bare Ru(0001), reaction Ru(EtCp)2 → C14H17Ru* + H* (by C-H scission; Ru(EtCp)2 = bis(ethylcyclopentadienyl)ruthenium) at a full inhibitor layer of bis(dimethylamino)dimethylsilane (bound by SiMe2(NMe2)2 → SiC6H17N2* + ½ H2; 1.9 per nm²), less one molecule per cell,, 1.57 nm² cell; rev-vdW-DF2//r²SCAN+rVV10 (remark: not checked against measurements); adsorbed-product state energy with respect to the isolated reactants: -0.75 eV
Mo((CH₃)₃CN)2* → Mo((CH₃)₃CN)* + (CH₃)₃CN* on the Mo(111) surface; RPBE//rev-vdW-DF2 (remark: this method puts whole depositions too far uphill); ΔE of reaction with adsorbates at infinite separation: 0.74 eV